Simulation summary

[r²SCAN] carbon (Fd3̄m), Sbᵢ migration, path: the lowest for long-range travel, charge 0 (remark: a rival form or path lies close; this method missed its lab check): lowest principal value of the saddle's elastic dipole less the ground state's orientation average (positive if it expands the crystal) = -41.0 eV, middle principal value of the saddle's elastic dipole less the ground state's orientation average (positive if it expands the crystal) = -2.2 eV, highest principal value of the saddle's elastic dipole less the ground state's orientation average (positive if it expands the crystal) = 53.5 eV
[PBEsol] osbornite (titanium nitride), Va_Ti-mediated Ag_Ti diffusion, path: the lowest for long-range travel (remark: a rival form or path lies close; not checked against measurements): lowest principal value of the saddle's elastic dipole less the ground state's orientation average (positive if it expands the crystal) = 1.4 eV, middle principal value of the saddle's elastic dipole less the ground state's orientation average (positive if it expands the crystal) = 8.2 eV, highest principal value of the saddle's elastic dipole less the ground state's orientation average (positive if it expands the crystal) = 21.1 eV
[PBEsol] 2H-aluminum nitride, Va_Al-mediated In_Al diffusion, path: the lowest for long-range travel within one plane, charge -3 (remark: a rival form or path lies close; not checked against measurements): lowest principal value of the saddle's elastic dipole less the ground state's orientation average (positive if it expands the crystal) = -13.9 eV, middle principal value of the saddle's elastic dipole less the ground state's orientation average (positive if it expands the crystal) = 0.8 eV, highest principal value of the saddle's elastic dipole less the ground state's orientation average (positive if it expands the crystal) = 5.7 eV
[HSE06] rutile tin dioxide (P4₂/mnm), Va_Sn-mediated W_Sn diffusion, path: the lowest for long-range travel along one line, charge -2 (remark: not checked against measurements): lowest principal value of the saddle's elastic dipole less the ground state's orientation average (positive if it expands the crystal) = -8.7 eV, middle principal value of the saddle's elastic dipole less the ground state's orientation average (positive if it expands the crystal) = -3.4 eV, highest principal value of the saddle's elastic dipole less the ground state's orientation average (positive if it expands the crystal) = 22.9 eV
[HSE06] hafnia (Pca2₁), Agᵢ migration, path: the lowest for long-range travel along one line, charge +1 (remark: a rival form or path lies close; not checked against measurements): lowest principal value of the saddle's elastic dipole less the ground state's orientation average (positive if it expands the crystal) = -7.6 eV, middle principal value of the saddle's elastic dipole less the ground state's orientation average (positive if it expands the crystal) = 2.2 eV, highest principal value of the saddle's elastic dipole less the ground state's orientation average (positive if it expands the crystal) = 18.0 eV
[RPBE] body-centered cubic molybdenum, Va_Mo-mediated Mn_Mo diffusion, path: the lowest for long-range travel (remark: a rival form or path lies close; a doubtful electronic state; the same calculation in PBEsol missed its lab check): lowest principal value of the saddle's elastic dipole less the ground state's orientation average (positive if it expands the crystal) = -5.1 eV, middle principal value of the saddle's elastic dipole less the ground state's orientation average (positive if it expands the crystal) = 0.3 eV, highest principal value of the saddle's elastic dipole less the ground state's orientation average (positive if it expands the crystal) = 1.1 eV
[RPBE] rock-salt titanium carbide, Oᵢ migration, path: the lowest for long-range travel (remark: not checked against measurements): lowest principal value of the saddle's elastic dipole less the ground state's orientation average (positive if it expands the crystal) = 0.0 eV, middle principal value of the saddle's elastic dipole less the ground state's orientation average (positive if it expands the crystal) = 5.4 eV, highest principal value of the saddle's elastic dipole less the ground state's orientation average (positive if it expands the crystal) = 5.4 eV
[PBEsol] zircon-type ZrSiO₄, Asᵢ migration, path: the lowest for long-range travel along one line, charge -1 (remark: a rival form or path lies close; not checked against measurements): lowest principal value of the saddle's elastic dipole less the ground state's orientation average (positive if it expands the crystal) = -0.9 eV, middle principal value of the saddle's elastic dipole less the ground state's orientation average (positive if it expands the crystal) = 0.4 eV, highest principal value of the saddle's elastic dipole less the ground state's orientation average (positive if it expands the crystal) = 6.2 eV
[RPBE] niobium (Im3̄m), Va_Nb-mediated W_Nb diffusion, path: the lowest for long-range travel (remark: a rival form or path lies close; an unconfirmed saddle; the same calculation in PBEsol missed its lab check): lowest principal value of the saddle's elastic dipole less the ground state's orientation average (positive if it expands the crystal) = -4.1 eV, middle principal value of the saddle's elastic dipole less the ground state's orientation average (positive if it expands the crystal) = 2.2 eV, highest principal value of the saddle's elastic dipole less the ground state's orientation average (positive if it expands the crystal) = 2.2 eV
[PBEsol] 3C-SiC (F-43m), Li migration by the interstitial mechanism, path: the lowest for long-range travel, charge +1 (remark: not checked against measurements): lowest principal value of the saddle's elastic dipole less the ground state's orientation average (positive if it expands the crystal) = -3.8 eV, middle principal value of the saddle's elastic dipole less the ground state's orientation average (positive if it expands the crystal) = 5.2 eV, highest principal value of the saddle's elastic dipole less the ground state's orientation average (positive if it expands the crystal) = 5.2 eV
[HSE06] α-Al2O3 (R-3c), K migration by the interstitial mechanism, path: the lowest for long-range travel within one plane, charge +1 (remark: a rival form or path lies close; not checked against measurements): lowest principal value of the saddle's elastic dipole less the ground state's orientation average (positive if it expands the crystal) = -13.9 eV, middle principal value of the saddle's elastic dipole less the ground state's orientation average (positive if it expands the crystal) = -5.3 eV, highest principal value of the saddle's elastic dipole less the ground state's orientation average (positive if it expands the crystal) = 11.8 eV
[r²SCAN] low quartz (silica), Heᵢ migration, path: the lowest for long-range travel along one line, charge 0 (remark: a loosely converged saddle; an unconfirmed saddle; not checked against measurements): lowest principal value of the saddle's elastic dipole less the ground state's orientation average (positive if it expands the crystal) = -2.0 eV, middle principal value of the saddle's elastic dipole less the ground state's orientation average (positive if it expands the crystal) = -0.5 eV, highest principal value of the saddle's elastic dipole less the ground state's orientation average (positive if it expands the crystal) = 2.6 eV
[PBEsol] magnesium oxide (Fm3̄m), Geᵢ migration, path: the lowest for long-range travel, charge +2 (remark: not checked against measurements): lowest principal value of the saddle's elastic dipole less the ground state's orientation average (positive if it expands the crystal) = -8.6 eV, middle principal value of the saddle's elastic dipole less the ground state's orientation average (positive if it expands the crystal) = 6.3 eV, highest principal value of the saddle's elastic dipole less the ground state's orientation average (positive if it expands the crystal) = 13.3 eV
[r²SCAN] wurtzite gallium nitride (P6₃mc), Va_Ga-mediated Ge_Ga diffusion, path: the lowest for long-range travel within one plane, charge -2 (remark: a rival form or path lies close; not checked against measurements): lowest principal value of the saddle's elastic dipole less the ground state's orientation average (positive if it expands the crystal) = -12.9 eV, middle principal value of the saddle's elastic dipole less the ground state's orientation average (positive if it expands the crystal) = -5.9 eV, highest principal value of the saddle's elastic dipole less the ground state's orientation average (positive if it expands the crystal) = 4.7 eV
[r²SCAN] monoclinic gallium(III) oxide, Kᵢ migration, path: the lowest for long-range travel along one line, charge +1 (remark: a rival form or path lies close; not checked against measurements): lowest principal value of the saddle's elastic dipole less the ground state's orientation average (positive if it expands the crystal) = -17.8 eV, middle principal value of the saddle's elastic dipole less the ground state's orientation average (positive if it expands the crystal) = 5.2 eV, highest principal value of the saddle's elastic dipole less the ground state's orientation average (positive if it expands the crystal) = 7.7 eV
[r²SCAN] θ-tantalum nitride, Va_Ta-mediated Ge_Ta diffusion, path: the lowest for long-range travel within one plane (remark: a rival form or path lies close; not checked against measurements): lowest principal value of the saddle's elastic dipole less the ground state's orientation average (positive if it expands the crystal) = 5.1 eV, middle principal value of the saddle's elastic dipole less the ground state's orientation average (positive if it expands the crystal) = 7.0 eV, highest principal value of the saddle's elastic dipole less the ground state's orientation average (positive if it expands the crystal) = 12.9 eV